Calculated properties

| formula | symmetry | system | theory | remark | ΔHf [eV/atom] | experimental value |
|---|---|---|---|---|---|---|
| orthorhombic IrSi | - | - | PET-MAD-S 1.6 (machine-learned potential) | - | -0.74 | formation enthalpy = -133.89 kJ/mol, or -0.69383 eV/atom |
| Al3InAsSb3 | Cm | - | MACE-MPA-0 (machine-learned potential) | - | -0.20 | - |
| Y2S3 | Pnma, #62 | - | HSE | - | -2.34 | Y2S3 (P21/m): formation enthalpy = -1180 kJ/mol (298 K) |
| Rb2CdFCl3 | Immm, #71 | - | PET-MAD-S 1.6 (machine-learned potential) | - | -2.14 | - |
| In3AlGa2Sb6 | P31m, #157 | - | GGA-PBEsol | - | -0.06 | - |
| RhPS | P213, #198 | - | PET-OMAD-S+D3(BJ) (machine-learned potential) | - | -0.93 | - |
| Na2H6PtO6 | P-3, #147 | ultrathin sheet, 1 layer thick | MACE-MPA-0 (machine-learned potential) | doubtful: it includes the strain energy of another functional's geometry | -1.20 | - |
| Ni3Sn2 | R-3m | - | HSE | doubtful: it includes the strain energy of another functional's geometry | -0.24 | Ni3Sn2 (phase not stated): formation enthalpy = -157 kJ/mol (298 K) |